formula, symmetry, case, theory, remark, result
gas-phase protolysis Ru(CH3)Cp(CO)2 + HCOOH → Ru(HCOO)Cp(CO)2 + CH4, -, -, r²SCAN-D4//ωB97X-D3(BJ), the same calculation in ωB97M-V missed its lab check on activation energies; one step's saddle wasn't found in DFT, "transition-state enthalpy at 298 K (relative to the separated reactants, singlet path, step 1 of 2) 101.4 kJ/mol"
clean c-TaN(100) with a distorted structure, -, "Cl atom (bonded to Ta) of intact adsorbed TaCl5, surface concentration Γ = 0.65 nm⁻²", r²SCAN+rVV10, "the thin slab distorts; the surface is metastable, as it has a lower form", bond length Cl-Ta 2.41 Å; height above the adsorbate-free surface's top heavy atom 4.0 Å
alpha-aluminum(III) oxide, R-3c, "substitutional arsenic on the oxygen site, net magnetization 0 μB (q = +1), 1 μB (q = 0)", HISS + one-dimensional multiphonon theory with HSE06 coupling, "a lower electronic state was found; one vibration describes it poorly; other routes probably dominate; depends on where the coupling is taken; such values missed their lab check badly, and real capture can be far faster", direct multiphonon capture cross-section at 300 K (electron capture at charge +1) 1.8e-21 cm²
protonolysis reaction Hf(CH3O)3F(g) + HF(g) → Hf(CH3O)2F2(g) + CH3OH(g), -, -, CCSD(T)//ωB97X-D3(BJ), the same calculation in ωB97M-V missed its lab check on transition metals' reaction enthalpies, reaction enthalpy at 298 K -37.5 kJ/mol